(2×2)-O/Ru(0001) with 1/4 ML of O at hcp sites, reaction aniline → C6H7N* (in which its C bonds to the surface's O), supercell area of 1.01 nm² | r2SCAN+rVV10 (remark: this method missed its lab check on barriers) | reaction barrier from the adsorbed state 1.16 eV | transition-state level, with the zero of energy at the separated reactants -0.62 eV
IrSb (P6₃/mmc, #194) | r2SCAN + Boltzmann transport with electron-phonon scattering (remark: this method missed its lab check on Hall coefficients for a constant mean free path; the lattice has imaginary phonons at 295 K in one or more functionals) | 295 K ordinary Hall coeff. (low field, B along a, − for electrons, + for holes) 0.818 ×10⁻¹⁰ m³/C | low-field ordinary Hall coefficient RH at 295 K for B ∥ c 2.04 ×10⁻¹⁰ m³/C | directional mean of the ordinary Hall coefficient for ωcτ ≪ 1 at 295 K (RH < 0 for electrons) 1.23 ×10⁻¹⁰ m³/C | 295 K Hall mobility calculated from directional means (phonon scattering only) 5.4 cm² V⁻¹ s⁻¹
amorphous Al₂O₃ with 7.2 OH per 100 Å² of surface, reaction O-H* + MoCl5 → O-MoCl4* + HCl at a full inhibitor layer of 1,2,4-triazole (bound by triazole + OH* → C2H2N3* + H2O; 2.7 per nm²), 1.11 nm² slab cell, gas phase at 10 Pa | transition-state theory on rev-vdW-DF2//r2SCAN+rVV10 (remark: not checked against measurements; one patch of a glass that a learned potential made; the slab has a lower form; with estimated vibrations) | kB T² d ln k/dT for the reaction from the adsorbed state at 400 °C 1.30 eV | decadic logarithm of the rate coefficient in s⁻¹ for reaction out of the adsorbed state at 400 °C 3.5 | log10 of the rate constant of the reverse reaction in s⁻¹ at 400 °C 8.9 | log10 of the reaction probability at 400 °C -2.9
Pt₂In₃ (P3̄m1, #164), DFT-r2SCAN optimised crystal structure | PBEsol + Boltzmann transport with a constant mean free path (remark: not checked against measurements) | orbital contribution to the transverse MR ratio (3-axis avg., B·λ = 100 T·nm) 1.0 % | orbital contribution to the transverse MR ratio (3-axis avg., B·λ = 1000 T·nm) 31 % | ordinary (orbital) longitudinal magnetoresistance averaged over three axes at a field–mean-free-path product of 100 T nm 0.52 % | ordinary (orbital) longitudinal magnetoresistance averaged over three axes at a field–mean-free-path product of 1000 T nm 12 %
Fe-doped tetragonal (P42/nmc) HfO₂ with Fe on 6.25% of cation sites and compensating vacancies on 1.56% of O sites, σ = 0, single SQS configuration, Hf₃₀Fe₂O₆₃ | DFT (PBEsol) (remark: the same calculation in r2SCAN+rVV10 missed its lab check; the tetragonal cell is distorted, and is tetragonal only on average) | ΔE vs. Pca2_1 25.3 meV per formula unit
CsCl-type LaTl (Pm3̄m, #221) | DFT (r2SCAN) | a 3.977 Å [observed: a = 3.922 Å (CsCl type, 298 K)]
Be/Si co-doped rocksalt AlN with 12.5% Be and 12.5% Si on the cation sites, σ = 0, single SQS configuration, Al₃₆Be₆Si₆N₄₈ | r2SCAN+rVV10 | mean net Bader charge of Al 2.55 e | mean net Bader charge of Si 3.17 e | mean net Bader charge of Be 1.75 e | mean net Bader charge of N -2.52 e
single Cu atom on freestanding 1H-WSe₂ monolayer with one Se vacancy in the top Se layer | HSE06+rVV10 on r2SCAN+rVV10 geometries (remark: the same calculation in r2SCAN+rVV10 missed its lab check; the path crosses beside the opening) | ETS (through-sheet penetration, free atom = 0) 1.01 eV | energy at the through-sheet saddle point with respect to an adatom on the defect-free sheet 1.93 eV